Q: What does TASK give for an O interstitial defect near the HfO2–GaN(0001) interface (1.0 Å into the amorphous HfO2 from interface 1, the Ga face, (0001), of GaN against HfO2, bonded to 2 Ga + 1 N at charge +2, bonded to 1 Ga + 2 Hf at charge -2) (remark: one site in one model; a metastable level in HSE06; its depth differs with its charge; the same calculation in HSE06 missed its lab check)?
A: The +2/+1 trap level above the GaN valence band edge is 0.30 eV.

Q: What does HSE give for interstitial O near SiO2 on polar GaN faces (depth 0.1 Å in GaN from interface 1 between Ga-face (0001) GaN and SiO2, coordinated by 2 Si at q = 0, by 2 Ga at q = -2) (remark: one site in one model; the defect moves or rebonds away from this site; this method missed its lab check)?
A: The 0/-1 trap level above the GaN valence band edge is 2.06 eV, the conduction band minimum of GaN minus the (0/-1) charge transition level is 1.15 eV, the Et − Ev (0/-1), a-SiO2 is 3.11 eV and the CTL (0/-1) depth below the a-SiO2 CBM is 4.36 eV.

Q: What does HSE give for nitrogen on the oxygen site near the Al2O3/GaN(0001) interface (1.1 Å deep in a-Al2O3 on N-face GaN (000-1), interface 2, 3 Al neighbours) (remark: one site in one model; this method missed its lab check)?
A: The +1/0 trap level above the GaN valence band edge is 0.62 eV, the conduction band minimum of GaN minus the (+1/0) charge transition level is 2.59 eV, the Et − Ev (+1/0), a-Al2O3 is 1.95 eV, the CTL (+1/0) depth below the a-Al2O3 CBM is 3.49 eV, the 0/-1 trap level above the GaN valence band edge is 1.92 eV and the conduction band minimum of GaN minus the (0/-1) charge transition level is 1.29 eV.

Task: estimate the TASK result for an N vacancy near the interface of Al2SiO5 on GaN(0001) (6.1 Å into the GaN from interface 2, the N face, (000-1), of GaN against Al2SiO5, at a site bonded to 4 Ga) (remark: one site in one model; a metastable level in HSE06; not converged with the cell's size; an unsure charge correction; the same calculation in HSE06 missed its lab check).
Answer: +3/+2 trap level above the GaN valence band edge 0.53 eV

Q: What does r²SCAN give for an H interstitial near the interface of pseudomorphic Al0.5Ga0.5N with GaN(0001) (depth 5.3 Å in GaN from interface 1 between Ga-face (0001) GaN and Al0.5Ga0.5N, coordinated by 1 N at q = +1, by 3 Ga at q = -1) (remark: one site in one model; a metastable level in HSE06; the same calculation in HSE06 missed its lab check)?
A: The 0/-1 trap level above the GaN valence band edge is 1.50 eV.

Q: What does r²SCAN give for V_Ga near the interface of pseudomorphic Al0.25Ga0.75N on GaN(0001) (4.2 Å into the Al0.25Ga0.75N from interface 1, the Ga face, (0001), of GaN against Al0.25Ga0.75N) (remark: one site in one model; a metastable level in HSE06; a broken-symmetry spin state; the same calculation in HSE06 missed its lab check)?
A: The +1/0 trap level above the GaN valence band edge is 0.02 eV.

Task: estimate the HSE result for a Si dangling bond (backed by three N) with P in place of the Si near the interface of Si3N4 on the polar faces of GaN (5.1 Å into the amorphous Si3N4 from interface 2, the N face, (000-1), of GaN against Si3N4) (remark: one site in one model; one charge is only metastable; this method missed its lab check).
Answer: 0/-1 trap level above the GaN valence band edge 3.23 eV and -1/-2 trap level above the GaN valence band edge 3.54 eV